Simulation summary

CoH6NaSr (space group F-43m) | r²SCAN | slope of E_g versus pressure 11.3 meV/GPa | calculated V(dE_g/dV) -0.48 eV | calculated logarithmic volume derivative of the minimum direct bandgap -0.50 eV | bulk modulus B 42.4 GPa
Ge4S6Si (space group Cc) | r2SCAN+rVV10 | G-modulus 7.7 GPa | modulus of elasticity 20.4 GPa | ν 0.32 | D_calc 3.26 g/cm³ | bulk modulus B 17.0 GPa | A^U 3.0
MgPdSn3 (space group C2/m) | r²SCAN | ρλ along the worst axis 30.6 ×10⁻¹⁶ Ω m²
EuNbO6Ra2 (space group Fm-3m) | r²SCAN | volume 16.0 Å³ per atom
Sm2H4S (space group R-3m) | HSE06 (remark: 4f levels left out) | calculated band gap 1.92 eV
NbSi4W (space group C2/m) | r²SCAN | ε_2^inter(0.5 eV) 18 | ε_2^inter(0.75 eV) 19 | ε_2^inter(1 eV) 15 | ε_2^inter(1.25 eV) 9.5 | ε_2^inter(1.5 eV) 9.2 | ε_2^inter(2 eV) 10
In2IrNd (space group Cmcm) | r²SCAN | mean atoms-in-molecules (AIM) basin volume for Nd 20.8 Å^3 | mean atoms-in-molecules (AIM) basin volume for Ir 26.0 Å^3 | mean atoms-in-molecules (AIM) basin volume for In 22.2 Å^3
Ca3PtZn3 (space group C2/m) | r²SCAN | Pt 5d orbital occupancy per atom 9.5 | centroid of the occupied Pt 5d PDOS (E_F = 0) -3.21 eV | Zn 3d orbital occupancy per atom 10 | centroid of the occupied Zn 3d PDOS (E_F = 0) -7.36 eV
titanium(III) oxyfluoride (space group P41212) | r2SCAN+U | E_f -3.38 eV atom⁻¹
NbVGaC (space group P63mc) | r²SCAN | real part of the dielectric function at 633 nm 11 | ε_2 at 633 nm 18
Au2BiRb4Sb (space group Amm2) | r2SCAN+rVV10 | volume 37.4 Å³ per atom
Bi2Hf3NiZr3 (space group P-62m) | r²SCAN | DOS at E_F 0.63 per eV per atom
antiperovskite CuFe3N | r²SCAN | E_f 0.00 eV atom⁻¹
Cu3EuNi2 (space group P6/mmm) | r²SCAN | CIE L* 79 | color coordinate a* 6 | CIE b* -1 | colour coordinate C* (CIELAB) 6
La2O9Ti3 (space group C2/m) | r2SCAN shifted to the HSE06 gap | long-wavelength index of refraction 2.27 | electronic part of the relative permittivity (ε_el) 5.14 | n(589 nm) 2.35 | long-wavelength birefringence 0.006 | optical anisotropy Δn (589 nm) 0.008 | Abbe value 21
B2GdK3O6 (space group Pnnm) | HSE06 | calculated band gap 4.81 eV
In8La2Zn (space group P4/mmm) | r²SCAN (remark: metallic, and in good metals electrons carry most of the heat) | bulk/shear modulus ratio 2.41 | longitudinal elastic wave velocity (v_l) 3.38 km/s | shear wave velocity 1.75 km/s | average sound velocity 1.96 km/s | θ_D 196 K | amorphous limit of the lattice thermal conductivity 0.43 W/(m K)
Cl5Ge2Rb (space group Cmcm) | r2SCAN+rVV10 | Ge–Cl nearest-neighbor distance 2.39 Å | Rb–Cl nearest-neighbor distance 3.29 Å
CuOsF6 (space group P-31c) | r2SCAN+U | magnetic moment 0.38 μ_B/atom
Ba4Zn3Al (space group Pmm2) | r²SCAN | E_f -0.20 eV atom⁻¹
Bi2Mo3O12 (space group P21/c) | HSE06 | calculated band gap 3.69 eV [experimental value: band gap = 2.88 eV]
MnO6SbV (space group Pbcn) | HSE06 | calculated band gap 2.08 eV
C20H18F8I2N4O2 (space group P-1) | r2SCAN+rVV10 | E_f -0.44 eV atom⁻¹
Al2LaNi4Y2 (space group C2/m) | r²SCAN | real part of the dielectric function at 633 nm -4.7 | ε_2 at 633 nm 17
La3PdAu2 (space group Cmmm) | r²SCAN | reflectivity for light of wavelength 450 nm 42 % | reflectivity for light of wavelength 550 nm 58 % | reflectivity for light of wavelength 633 nm 50 % | reflectivity for light of wavelength 650 nm 50 %
SiO2 (space group Ibam) | r²SCAN | electron effective mass for density of states calculations 0.51 mₑ | conduction band effective density of states N_c at room temperature 9.1e+18 cm⁻³ | energy offset of the second conduction band from the first 2.85 eV | hole effective mass 4.7 mₑ | hole density-of-states effective mass 11 mₑ | VB effective density of states at room temperature 9.6e+20 cm⁻³
At2HY (space group P63/mmc) | r2SCAN+rVV10 shifted to the HSE06 gap | ordinary-ray index of refraction at a wavelength of 589 nm 2.65 | n (E ∥ c, λ = 589 nm) 2.63
EuSn3 (space group Pm-3m) | r²SCAN | Sn 5p orbital occupancy per atom 2.4 | centroid of the occupied Sn 5p PDOS (E_F = 0) -2.81 eV
Ba2Pt6SbSn (space group C2/m) | r²SCAN | average net Bader charge per Ba atom 1.40 e | average net Bader charge per Pt atom -0.68 e | average net Bader charge per Sn atom 0.73 e | average net Bader charge per Sb atom 0.53 e
F6GaIn2Tl (space group R-3) | r²SCAN | mean atoms-in-molecules (AIM) basin volume for Tl 29.3 Å^3 | mean atoms-in-molecules (AIM) basin volume for In 27.7 Å^3 | mean atoms-in-molecules (AIM) basin volume for Ga 6.6 Å^3 | mean atoms-in-molecules (AIM) basin volume for F 14.5 Å^3
ZrPd8Cu2 (space group C2/m) | r²SCAN | ρλ along the worst axis 24.6 ×10⁻¹⁶ Ω m²
lithium iron(III) phosphate (space group R-3) | r2SCAN+U | electron effective mass in the ab plane 48 mₑ